DFT results

Crystal, Symmetry, System, Method, Remark, Result
Ti2FePt, P4/mmm, "(110) surface, 4.0 Å film", HSE, doubtful: it includes the strain energy of another functional's geometry, E_surf 2.27 J/m^2
RhCo, I4₁/amd, "(100) facet, 7.2 Å thick film", PBEsol+DMFT, -, largest long-lived d-shell local moment in the paramagnetic state 1.376 μ_B; maximum equal-time d-shell moment 1.837 μ_B; mass enhancement factor 2.638
CdHg2STe2, Cmc21, -, Stillinger-Weber (force field), -, incompressibility 48 GPa
CdHg₂S₂Se, Cmc2₁, "(010) facet, 3.6 Å thick film", HSE, -, calculated energy band gap 2.02 eV
Y₂CoNi₃Si₄, P-4m2, -, GGA-PBEsol, -, spin polarization around the Fermi energy 1.61 %; largest on-site spin moment 0.264 μ_B
TiPt₃Si₃Ge, Pm, "neutral germanium on the silicon site (next to 5 Pt, 2 Si and 1 Ti), calculated in a cell of 32 atoms", GGA-PBEsol, -, mean density of states in a window of roughly ±0.4 eV centred on E_F 0.508 states/eV per atom
Sc₃VO₇, C222₁, "molybdenum incorporated on the vanadium sublattice, 1/4 substitution", HSE, doubtful: it includes the strain energy of another functional's geometry, substitutional energy 1.68 eV
RuAl₂, I4/mmm, -, r²SCAN, -, power reflection coefficient at 589 nm 41.70 %; index of refraction at 589 nm 4.419; index of refraction at 193 nm 2.100; 193 nm extinction coefficient 2.538
Pb₂FeBiO₆, C2/m, "(010) facet, 8.5 Å thick film", r²SCAN, not the ground state, ionization potential (IP) 5.74 eV
ScCuB, Cmcm, "neutral Cu vacancy, 30-atom cell, from the pure elements", PET-OMAD-S (machine-learned potential), -, formation energy E_f 1.15 eV
CdInAsS, R3m, "(11-20) facet, 10.6 Å thick film", r²SCAN, -, calculated E_g (direct) 1.417 eV
MgHgSi₂As₄, I-4, "selenium incorporated on the arsenic sublattice, 1/20 substitution", HSE, doubtful: it includes the strain energy of another functional's geometry, substitutional energy 0.68 eV